Computed values

When a P substitutional on C (P(C)) (next to 1 Si and 3 Ti) in hexagonal TiSiC2 (space group P63mc) (substitution level 1/16) is calculated with DFT-PBEsol (remark: doubtful), the total spin magnetic moment of the cell is 0.256 μ_B and the max. atomic spin moment m_s is 0.038 μ_B. When neutral antisite Al on the Ga sublattice (Al(Ga)) (6-fold site) in triclinic GaAlO3 (space group P1) (30-atom simulation cell, with respect to the elemental phases) is calculated with PBE+D3(BJ) (remark: doubtful: it includes the strain energy of another functional's geometry), the ΔE_f is -3.01 eV.